DFT results

| Compound | Space group | Functional | Shear modulus (Hill average) [GPa] | Young's modulus (Hill average) [GPa] | Poisson's ratio (Hill average) | Longitudinal speed of sound in a polycrystal [km/s] | Transverse speed of sound in a polycrystal [km/s] | Elastic Debye temperature [K] |
|---|---|---|---|---|---|---|---|---|
| orthorhombic As3 Cu1 Ge2 | Imm2 | PET-MAD-S 1.6 (machine-learned potential) | 31.71 | 81.95 | 0.292 | 4.461 | 2.418 | 286.1 |